Computed values

Formula  Space group  System  Method  Result
TaVPt6  P4/mmm  Nb substituting for V, 1 in 4  MACE-MPA-0 (machine-learned potential)  substitutional energy -0.20 eV
ordered Sc<sub>0.5</sub>In<sub>0.25</sub>Al<sub>0.25</sub>N (110)  P4mm  11.1 Å thick film  HISS  valence band maximum below the vacuum level 4.66 eV